DFT results

formula & symmetry & system & theory & remark & isotropic ²⁷Al hyperfine coupling a [MHz] & axial ²⁷Al hyperfine coupling b (A∥ = a + 2b) [MHz] \\
\hline
theta-Al$_2$O$_3$ & - & oxygen vacancy defect next to an aluminum vacancy defect, charge 0, spin 1/2, on the Al site with 4 O at a mean 1.77 Å and the O site with 3 Al at a mean 1.83 Å, about Cs symmetry, nucleus: Al with 6 O at 1.85 to 2.04 Å, 1.89 Å from the atom with the most spin, mean of 2 alike & PBEsol on HSE06 geometries & the isotropic part lacks core polarization & -22.8 & 1.01 \\
2H-AlN & - & aluminum vacancy defect, charge -1, spin 1, about Cs symmetry, nucleus: Al with 4 N at 1.87 to 1.93 Å, 1.87 Å from the atom with the most spin, mean of 2 alike & r²SCAN on HSE06 geometries & the isotropic part lacks core polarization & -13.4 & 0.35 \\
monoclinic HfO2 & P21/c & Al on Hf's site next to interstitial H, charge -1, spin 1/2, about C1 symmetry, nucleus: Al with 6 O at 1.87 to 2.13 Å, part of the defect, 4.24 Å from the atom with the most spin & r²SCAN on HSE06 geometries & this charge is never the stable one; the isotropic part lacks core polarization & 0.45 & 0.10 \\
4H-SiC & - & hydrogen interstitial next to substitutional aluminum on the silicon site, 4H polytype, charge -1, spin 1/2, on the quasi-cubic site of Si, about Cs symmetry, nucleus: Al with 4 C at 1.97 to 1.99 Å, part of the defect, 2.38 Å from the atom with the most spin & DD-PBE0 on HSE06 geometries & this charge is never the stable one; the isotropic part lacks core polarization & 27.4 & 1.96 \\